DFT results

ReNbS4, two-dimensional crystal, isotropic in-plane strain of +2.4% by HSE06@PBE => ionization energy 5.79 eV
rhombohedral Ni3CoTiSi10 [R3m, #160] by PBE => lattice constant a 3.760 Å, lattice constant c 51.13 Å, density 4.486 g/cm³, mean distance to the nearest neighbour 2.333 Å
CdI2-type HfS2 by PBE+D3(BJ) => volume 21.5 Å³ per atom
trigonal Ti3Zr2HfN6 [P3m1, #156] by SevenNet-0 (machine-learned potential) => lowest optical phonon at the zone centre (negative if imaginary) 76.59 cm⁻¹
trigonal Pb3C2Ge [P3m1, #156] by LDA => volume 22.3 Å³ per atom
triclinic GeSnSi4N8 [P1, #1] by PBEsol => electron effective mass 0.35 electron masses
orthorhombic Ga4Ta2ScYAs4 [C222, #21], ε = +2% along [100], all other strain components zero by PBEsol => density of states within about 0.4 eV of the Fermi level 0.443 states/eV per atom, energy relative to the unstrained cell 4.244 meV/atom, uniaxial stress, positive in tension 3.790 GPa
monoclinic Ni7PdGe4Si4 [Pm, #6], uniaxial strain ε = -0.8% along [001] by r2SCAN => longest distance from Si to its first shell of neighbours 2.843 Å, mean transverse strain 0.271 %
orthorhombic SnPb2S2Se [Imm2, #44] by rSCAN (remark: doubtful: it includes the strain energy of another functional's geometry) => formation energy -0.58 eV per atom
B2 RuGa [Pm-3m, #221] by PW91 => density of states within about 0.2 eV of the Fermi level 0.952 states/eV per atom, mean Fermi velocity 4.561 10⁵ m/s, shear modulus (Hill average) 89.14 GPa, Young's modulus (Hill average) 233.1 GPa, elastic constant C11 294.7 GPa, elastic constant C12 155.3 GPa
ilmenite-type LiNbO3 [R-3], +1.2% biaxial strain in the (10-10) plane by PBEsol (remark: doubtful) => hole mass (harmonic mean over directions) 1.814 m_e
tetragonal SnPbRb2F6 [P4/mmm, #123] by PBEsol => volume 21.1 Å³ per atom
GeSb2Se2Te2, two-dimensional crystal, uniaxial strain of +0.75% parallel to the shortest primitive vector by HSE06@PBE => computed band gap 0.82 eV
PdCo2Si6 [P-3m1], -4.5% biaxial strain in the (10-10) plane by LDA => volume 12.9 Å³ per atom
ordered InSe0.5S0.5, two-dimensional crystal by PBE => electron affinity 3.80 eV
rhombohedral BiSb3SeTe5 [R3m, #160], uniaxial strain ε = +3% along [1-100] by PBE+D3(BJ) => mean transverse strain -0.998 %
RuCoSi4 [P4/mmm] by PBE => lattice constant a 3.739 Å, lattice constant c 5.968 Å, density 5.421 g/cm³, mean distance to the nearest neighbour 2.336 Å
WC-type NbN [P-6m2], -3.6% biaxial strain in the (10-10) plane, other dimensions held by PBE => lowest optical phonon at the zone centre (negative if imaginary) 574.8 cm⁻¹
orthorhombic V2CoCa2O8 [Cmce, #64] by PBE+U => magnetic moment 0.00 μB per atom
tetragonal SnCdTl2Te4 [I-42m, #121], uniaxial strain ε = +0.75% along [110] by PBE (remark: doubtful) => electron effective mass 0.18 electron masses
monoclinic SnHfTe3S [Pm, #6], +4.5% shear, axes [010] and [100] by r2SCAN+D3(BJ) => energy relative to the unstrained cell 1.134 meV/atom, shear stress 0.262 GPa
trigonal ZnTe [P3m1, #156] by PBE+D3 => computed smallest direct gap 1.250 eV; vs measured: ZnTe (cubic, F-43m): band gap = 2.25 eV (300 K)
monoclinic VNbTiN3 [C2/c, #15] by revTPSS => density of states within about 0.4 eV of the Fermi level 0.534 states/eV per atom
ScCo4Si2 [P42/mnm] by PBE => formation energy -0.57 eV per atom
tetragonal Sn4NiCo [P4/mmm, #123] by MACE-MPA-0 (machine-learned potential) => lowest optical phonon at the zone centre (negative if imaginary) 65.05 cm⁻¹
WSO6 [P4mm] by LDA+U (remark: doubtful: it relaxed to a cell whose proportions differ from the given one's by over 8%) => electron effective mass 2.10 electron masses
monoclinic VTiGeSi3 [C2, #5], uniaxial strain ε = -2.4% along [100] by SevenNet-l3i5 (machine-learned potential) => energy relative to the unstrained cell 4.680 meV/atom, uniaxial stress, positive in tension -4.577 GPa
SrPbSn2O6 [Amm2] by PBE (remark: doubtful) => hole mass (harmonic mean over directions) 1.406 m_e
tetragonal NiNd2O4 [I4/mmm, #139] by PBE+U (remark: not the ground state; doubtful) => density of states within about 0.2 eV of the Fermi level 0.257 states/eV per atom, spin polarisation near the Fermi level -29.31 %
orthorhombic NiCoMnFe [Pmmm, #47] by PW91 => magnetic moment 2.17 μB per atom; vs measured: NiCoMnFe (fcc, Fm-3m): saturation moment per atom = 0.19 μB (as-cast, not at 0 K)
monoclinic ordered Ge0.75Si0.25 [C2/m, #12] by GW (G₀W₀@PBE) (remark: doubtful: the step to a band edge, which was taken from another method's bands, may not hold here) => computed band gap 0.76 eV
ScSbSTe2 [R3m] by PET-OMat-S+D3(BJ) (machine-learned potential) => lowest optical phonon at the zone centre (negative if imaginary) 53.72 cm⁻¹